Calculated properties

Within RPBE on r2SCAN geometries, vacancy-mediated migration of Os in Ta2C in No. 164 (occupying the Ta lattice site, associated with a missing Ta atom) (remark: not checked against measurements; activation energies built on it missed their lab check) is found to have an activation energy for migration within the (001) plane of 3.08 eV, an upper limit on the migration energy for diffusion in all three dimensions of 3.68 eV and a highest saddle-point energy for solute jumps, relative to the most stable solute–vacancy pair of 3.04 eV. Within RPBE, diffusion of the pair of substitutional Zn and a vacancy on Al sites along the Σ3 (112)[1-10] symmetric tilt grain boundary in CsCl-type IrAl (remark: not checked against measurements) is found to have a migration barrier along [1-10] of 1.96 eV, a migration barrier along [11-1] of 2.73 eV, a lowest-direction migration energy relative to bulk of -0.32 eV and a migration barrier in the easiest direction minus the bulk's, plus the segregation energy of 0.03 eV. Within PBEsol on r2SCAN geometries, vacancy-mediated migration of Sc in NbB2 in No. 191 (occupying the Nb lattice site, associated with a missing Nb atom) (remark: not checked against measurements; activation energies built on it missed their lab check) is found to have an activation energy for migration within the (001) plane of 6.47 eV, an upper limit on the migration energy for diffusion in all three dimensions of 8.90 eV and a highest saddle-point energy for solute jumps, relative to the most stable solute–vacancy pair of 5.46 eV. Vacancy-mediated migration of Fe in Ti2AlN in No. 194 (occupying the Al lattice site, associated with a missing Al atom) was studied in r²SCAN (remark: not checked against measurements; activation energies built on it missed their lab check), where its activation energy for migration within the (001) plane equals 0.84 eV and its highest saddle-point energy for solute jumps, relative to the most stable solute–vacancy pair equals 0.79 eV.